compound & space group & case & method & remark & result \\
\hline
α-cristobalite SiO2(101) with single silanols (one OH per surface Si) at 4.9 per nm² & - & reaction O-Mn(C5H5)* + HCOOH → O-Mn(O2CH)* + CpH (co-reactant's ligand exchange; following O-H* + MnCp2 → O-Mn(C5H5)* + CpH; the grafted Mn is bonded to one O and one OH of the surface), lateral cell area of 1.63 nm² & r2SCAN+rVV10 & not checked against measurements; the reference surface isn't in its lowest form; the reference surface relaxed to a lower form; the surface rearranged as it relaxed & adsorption energy of the reactant before it reacts (negative values mean binding) -1.05 eV; E(separated products) − E(separated reactants) -0.48 eV; energy of the separated products relative to the separated reactants, at the best site found -0.60 eV; E(adsorbed products) − E(separated reactants), before desorption -1.21 eV; E_des (product) 0.73 eV \\
wurtzite gallium(III) nitride & #186 & Cd-vacancy pair (CdGa–VGa), total magnetization (μB): 2 for q = -2, 1 for q = -3 & HISS & the pair isn't bound at some charges; such values missed their lab check & ΔE_rel at q = -2, initial geometry q = -3 0.69 eV; electron–phonon coupling strength (Huang–Rhys factor) in charge state -2, from the geometry of charge state -3 16; effective phonon energy at charge -2, -2/-3 configuration coordinate 38 meV; ΔE_rel at q = -3, initial geometry q = -2 0.74 eV; electron–phonon coupling strength (Huang–Rhys factor) in charge state -3, from the geometry of charge state -2 16; effective phonon energy at charge -3, -2/-3 configuration coordinate 41 meV \\
α-aluminum oxide & - & C-Zn pair (CO–ZnAl), charge 0, spin 1/2, about C1 symmetry, nucleus: Al with 5 O at 1.87 to 1.98 Å and 1 C at 1.94 Å, 1.94 Å from the atom with the most spin & PBEsol on HSE06 geometries & this charge is never the stable one & aluminum-27 nuclear quadrupole coupling eQV_zz/h -12.0 MHz; local spin population from Voronoi analysis 0.001 electrons \\
B–O bond scission by HF(aq) in the B(OH)2-OSi(OH)3 cluster model of borosilicate glass & - & 6 extra explicit H2O, [etchant] = 1 M, associative pathway & B3LYP-D4/C-PCM & this method missed its lab check & ΔG(lower → upper point) at T = 25 °C using the barrier-determining pair from ωB97M-V 34.3 kJ mol⁻¹ \\